DFT results

SrCa4CdS6 (#12) by r2SCAN => softest optical mode frequency at q = 0 (negative if unstable) 64.15 cm^-1
Sc3Ru2In3 (#189) by PET-MAD-S 1.6 (machine-learned potential) => polycrystalline shear modulus in the Voigt-Reuss-Hill approximation 41.47 GPa, E_VRH 108.0 GPa, elastic stiffness coefficient c11 160.6 GPa, elastic stiffness coefficient c12 73.84 GPa, elastic stiffness coefficient c13 61.08 GPa, elastic stiffness coefficient c33 118.5 GPa
Laves phase RbBi2 by WC (remark: doubtful) => electronic density of states near the Fermi level (within about 0.2 eV) 0.689 states/eV per atom
ZnGaN2 (P-4m2) by BEEF-vdW => atomic volume 12.2 Å3/atom
Sn6PbSi3 (R3m) by r2SCAN => B_0 48 GPa
FeMn4 (#87) by r2SCAN+SOC => magnetic moment per atom 0.00 Bohr magnetons per atom
GaAl2P3 (#71), keeping the GaAl2As3 lattice by HSE06 => softest optical mode frequency at q = 0 (negative if unstable) -74.96 cm^-1
Zr2BC (#38) by PBEsol => speed of sound (shear waves, polycrystal) 4.398 km s⁻¹, Θ_D (elastic) 626.2 K
strontium selenate (SrSeO4) (#88) by PBEsol => softest optical mode frequency at q = 0 (negative if unstable) 103.7 cm^-1, average high-frequency dielectric constant 3.208, long-wavelength index of refraction (isotropic average) 1.791, birefringence (n_e − n_o) -0.016
B4PAsSb2 (#160) by PET-OMAD-S (machine-learned potential) (remark: without LO-TO splitting) => highest-frequency Γ mode without LO–TO splitting 752 cm^-1
Zn2ScIn3O8 (#166) by HSE06 (remark: without LO-TO splitting) => highest-frequency Γ mode without LO–TO splitting 615 cm^-1
YTiB4 (#51), 2:2 superlattice by PBEsol => formation energy per atom -0.76 eV/atom
Hf2TiS2Se4 (#12) by HSE06+D3(BJ) (remark: doubtful: it includes the strain energy of another functional's geometry) => formation energy per atom -1.54 eV/atom
Hf2CuNi3Al2 (#115) by PET-OMat-S (machine-learned potential) => atomic volume 14.2 Å3/atom
Hf2CuNi (#38) by r2SCAN+rVV10 => formation energy per atom -0.30 eV/atom
Sc2Cu3RhSi4 (#21) by PBEsol => atomic volume 14.5 Å3/atom